First-principles data

Formula; Case; Functional; Remark; Ge-O distance at the transition state (a bond that the reaction forms) [Å]; N-H distance at the transition state (a bond that the reaction forms) [Å]; Ge-H distance at the transition state (a bond that the reaction forms) [Å]; Scissile O–H bond length in the transition structure [Å]; Scissile N–H bond length in the transition structure [Å]; Scissile Ge–Ge bond length in the transition-state geometry [Å]
Ge(110), with one H on each top Ge atom; etch step (*Ge)(*GeH)2Ge(OH) + H2O(g) + NH3(g) → (*GeH)2Ge(OH)2 + *GeH + NH3(g) (H2O breaking the Ge-Ge back bond, with NH3 as the proton's relay), 1.36 nm² cell; r2SCAN+rVV10; the saddle covers only a later part of the step; 1.79; 1.02; 1.71; 4.21; 1.52; 4.34